| formula | symmetry | system | functional | remark | result | experimental value |
|---|---|---|---|---|---|---|
| Be<sub>2</sub>Sn<sub>2</sub>As<sub>3</sub>P | C2 | C-on-P substitution, growth conditions giving the lowest defect formation energy | r2SCAN with HSE06 band edges | - | charge-state 0 formation energy (E<sub>F</sub> at the VB maximum) 2.72 eV; charge-state -1 formation energy (E<sub>F</sub> at the VB maximum) 2.74 eV | - |
| Ba<sub>3</sub>V<sub>1.8</sub>Nb<sub>0.2</sub>O<sub>8</sub> | R-3m | chemically disordered alloy | r2SCAN | - | heat of formation -3.1 eV/atom | - |
| wurtzite aluminum nitride | - | Sc-on-Al substitution next to a C-on-N substitution | HSE06 | C_N–Sc_Al(+4) may not be converged; C_N(+5) may not be converged | binding energy for Fermi level at the valence band maximum (energy cost of separating the pair) 0.57 eV | - |
| Na<sub>14</sub>LiBa<sub>14</sub>N<sub>6</sub>(100) slab | Fm-3m | terminated by N over 4 Ba | r2SCAN | - | vacuum work function 2.0 eV | - |
| BaRu<sub>2</sub>Ge<sub>2</sub>(111) slab | Fddd | terminated by Ba over Ge | r2SCAN | - | mean tensile surface stress (τ<sub>11</sub> + τ<sub>22</sub>)/2 1.1 N/m | - |
| Al<sub>x</sub>Sc<sub>1−x</sub>N (x = 0.867) | P6<sub>3</sub>mc | chemically disordered alloy | r2SCAN | - | avg. NN spacing (Al–N) 1.90 Å; avg. NN spacing (Sc–N) 2.06 Å | - |
| 21R-silicon carbide(10-11) slab | R3m | terminated by C over Si, C, Si and C, from the bulk band edges | HSE06 | - | ionization potential (IP) 6.2 eV | SiC (cubic, F-43m): ionisation energy = 7 eV (photoemission threshold) |
| alpha-KHF2 | I4/mcm | S on F's site | r2SCAN with HSE06 band edges | further charges may be stable | unpaired electron count at charge +3 0.00; unpaired electron count at charge +2 1; unpaired electron count at charge +1 0.00; unpaired electron count at charge 0 1; unpaired electron count at charge -1 0.00 | - |
| Ba<sub>2</sub>NiF<sub>6</sub>(001) slab | I4/mmm | terminated by NiF<sub>2</sub> over F, from the bulk band edges | HSE06 | - | E<sub>vac</sub> − E<sub>CBM</sub> 0.9 eV | - |
| low quartz (silicon dioxide) | - | Mg-on-Si substitution next to an Al-on-Si substitution | PBE0 | the host may rearrange around Al_Si–Mg_Si(+2); the host may rearrange around Al_Si–Mg_Si(+1) | (+/2+) level relative to the valence band maximum 0.61 eV | - |
| SrMg5P4 | P-3m1 | (10-12) surface, ending in Mg over Mg and P | r2SCAN | - | computed E<sub>g</sub>(surface) 1.61 eV | - |
| fcc iridium | - | Ir-vacancy-assisted migration of Ir-site Re | r2SCAN | - | migration barrier for 3D percolation 3.50 eV; energy of the highest-lying transition state in which the impurity atom moves 3.50 eV; diffusivity activation energy E<sub>A</sub> 5.13 eV; vacancy formation energy E<sub>f</sub> 1.58 eV; vacancy–solute binding energy (positive values indicate attraction) -0.05 eV | - |
| C14H14Cl2N4Pb | P2/c | (100) surface, ending in half a plane of Cl over half a plane of Pb, H, half a plane of Cl and C | r2SCAN+rVV10 | - | out-of-plane displacement of outer chlorine atoms (positive away from the slab centre) -0.43 Å | - |
| α-silicon nitride | - | As interstitial, growth conditions giving the lowest defect formation energy | r2SCAN with HSE06 band edges | further charges may be stable | charge-state +3 formation energy (E<sub>F</sub> at the VB maximum) 0.07 eV; charge-state +2 formation energy (E<sub>F</sub> at the VB maximum) 0.88 eV; charge-state +1 formation energy (E<sub>F</sub> at the VB maximum) 3.01 eV; charge-state 0 formation energy (E<sub>F</sub> at the VB maximum) 5.74 eV; charge-state -1 formation energy (E<sub>F</sub> at the VB maximum) 9.27 eV; charge-state -2 formation energy (E<sub>F</sub> at the VB maximum) 14.23 eV | - |
| Y5AgTe4 | I4/m | (110) surface, ending in Te over Y | r2SCAN+rVV10 | - | specific surface energy 0.8 J m-2 | - |
| Sr<sub>2</sub>ScSbO<sub>6</sub>(10-1) slab | P2<sub>1</sub>/c | terminated by O over O and O | r2SCAN | - | out-of-plane displacement of outer oxygen atoms (positive away from the slab centre) -0.35 Å | - |